Computed values

formula & symmetry & case & functional & result & lab value \\
\hline
monoclinic CsAsH₂ & No. 8 & - & HSE06 & calculated minimum direct energy gap 2.741 eV & - \\
monoclinic GeSSe & No. 14 & - & HSE06+D3 & calculated minimum direct energy gap 3.149 eV & - \\
monoclinic indium gallium selenide InGaSe₃ & No. 9 & (010) surface plane, 6.0 Å film & SOGGA & calculated minimum direct energy gap 1.520 eV & - \\
monoclinic potassium tungsten oxide K₂W₂O₇ & No. 14 & (010) surface plane, 20.6 Å film & HSE12s & calculated minimum direct energy gap 4.568 eV & - \\
Sr2AlGeP & P21/m & (010) surface, 16.9 Å film & HISS & calculated minimum direct energy gap 0.931 eV & - \\
Fr2NaInF6 & Fm-3m & (110) surface, 12.7 Å film & SCAN+rVV10 & calculated minimum direct energy gap 5.552 eV & - \\
ScInGa2N4 & C2/m & (010) surface, 7.8 Å film & HSE03 & calculated minimum direct energy gap 0.312 eV & - \\
cubic francium potassium arsenide FrK₂As & No. 225 & (110) surface plane, 11.7 Å film & HISS & calculated minimum direct energy gap 0.566 eV & - \\
rhombohedral KHS & No. 160 & - & HSE06 & calculated minimum direct energy gap 4.349 eV & - \\
monoclinic InSeO₃F & No. 11 & (100) surface plane, 8.4 Å film & r²SCAN+rVV10 & calculated minimum direct energy gap 3.434 eV & - \\
HfTi2Se6 & P-31m & sheet, 2 layers & HSEsol & calculated minimum direct energy gap 0.920 eV & - \\
GaAl4P2As3 & I-4m2 & (100) surface, 5.9 Å film & HSE06 & calculated minimum direct energy gap 1.161 eV & - \\
α-rhombohedral B & - & - & HISS & calculated minimum direct energy gap 2.672 eV & B (amorphous): smallest direct gap 2.08 eV (298 K, onset of direct absorption, tentative assignment, 0.37 um film, optical absorption) \\
As2S2Se & P21/c & sheet, 1 layer & r²SCAN+D3(BJ) & calculated minimum direct energy gap 2.372 eV & - \\
tetragonal Rb₂TeO₂F₄ & No. 87 & (101) surface plane, 5.1 Å film & HSE06 & calculated minimum direct energy gap 5.525 eV & - \\
ZrSnPtS6 & Cm & sheet, 1 layer & HSE06 & calculated minimum direct energy gap 2.387 eV; orientationally averaged effective hole mass (harmonic average) 0.465 m_0 & - \\
BeP2 & P21/c & (100) surface, 7.9 Å film & TASK & calculated minimum direct energy gap 1.802 eV & - \\
orthorhombic ordered Cs₀.₅Li₀.₅CuBr₂ & No. 23 & - & r2SCAN & calculated minimum direct energy gap 3.066 eV & - \\
magnesium zinc oxide Mg₂ZnO₃ & - & film, in (001) orientation,, about 13 Å thick ({100} on the underlying cubic axes), with Cd for the outermost Zn & HLE17 & calculated minimum direct energy gap 2.077 eV & - \\
tetragonal beryllium hydride BeH₂ & No. 122 & (110) surface plane, 11.1 Å film & LDA & calculated minimum direct energy gap 5.184 eV & - \\
orthorhombic InAl₂AsSb₂ & No. 44 & (010) surface plane, 6.5 Å film & r2SCAN & calculated minimum direct energy gap 0.710 eV & - \\
Cs2Po5 & C2/m & (001) surface, 10.6 Å film & HSEsol & calculated minimum direct energy gap 0.699 eV & - \\
Pb3SnO6 & R-3 & (11-20) surface, 11.9 Å film & LDA & calculated minimum direct energy gap 0.889 eV & - \\
KNa2P & Pmmn & (100) surface, 14.7 Å film & HSE06 & calculated minimum direct energy gap 0.831 eV & - \\
InGaAs2 & P-4m2 & (100) surface, 6.2 Å film & HISS & calculated minimum direct energy gap 1.555 eV & bulk Ga0.5In0.5As (alloy, F-43m): band gap 0.75 eV \\
monoclinic ordered In₀.₃₇₅Ga₀.₆₂₅Se₀.₅S₀.₅ & No. 6 & - & HSE06+D3(BJ) & calculated minimum direct energy gap 1.766 eV; orientationally averaged effective hole mass (harmonic average) 0.380 m_0 & - \\
rhombohedral ordered Cd₀.₂Hg₀.₄Zn₀.₄Se & No. 160 & (112̄0) surface plane, 8.4 Å film & HISS & calculated minimum direct energy gap 2.210 eV & - \\
monoclinic InGa₅TeSe₅ & No. 8 & 2D sheet, 1 layer & PBEsol+D3 & calculated minimum direct energy gap 1.740 eV & - \\
monoclinic strontium molybdenum oxide SrMoO₄ & No. 14 & (001) surface plane, 10.5 Å film & HSE06 & calculated minimum direct energy gap 5.697 eV & - \\
tetragonal RbNa₂SbO₄ & No. 121 & (100) surface plane, 14.9 Å film & r2SCAN & calculated minimum direct energy gap 2.973 eV & - \\
trigonal ordered YCuGe₀.₅Sn₀.₅ & No. 156 & (112̄0) surface plane, 4.4 Å film & HSE06 & calculated minimum direct energy gap 0.340 eV & - \\
Ba₂CdB₂O₆ & - & film, in (100) orientation,, about 8 Å thick, with Ca for the outermost Ba & EV93 & calculated minimum direct energy gap 2.589 eV & - \\